Calculated properties

Compound & Space group & Method & Remark & Result \\
\hline
niobium iron antimonide & F-43m & r2SCAN & signs depend on the cell's orientation & ions' part of the Pockels coefficient (r41) -1.06 pm/V \\
21H-SiC & P3m1 & r2SCAN & signs depend on the cell's orientation & ions' part of the Pockels coefficient (r33) 0.65 pm/V; ions' part of the Pockels coefficient (r13) -0.26 pm/V; ions' part of the Pockels coefficient (r51) -0.25 pm/V; ions' part of the Pockels coefficient (r22) 0.05 pm/V \\
AlSe3Y & Pm & r2SCAN and r2SCAN+rVV10 & signs depend on the cell's orientation & ions' part of the Pockels coefficient (r11) -2.98 pm/V; ions' part of the Pockels coefficient (r31) 2.50 pm/V; ions' part of the Pockels coefficient (r21) -2.42 pm/V; ions' part of the Pockels coefficient (r13) 0.96 pm/V; ions' part of the Pockels coefficient (r51) 0.78 pm/V; ions' part of the Pockels coefficient (r33) -0.34 pm/V \\
GeS2Sr & Pm & r2SCAN & signs depend on the cell's orientation & ions' part of the Pockels coefficient (r62) 31.2 pm/V; ions' part of the Pockels coefficient (r11) 4.02 pm/V; ions' part of the Pockels coefficient (r42) 5.00 pm/V; ions' part of the Pockels coefficient (r21) -1.15 pm/V; ions' part of the Pockels coefficient (r31) -1.20 pm/V; ions' part of the Pockels coefficient (r51) 0.44 pm/V \\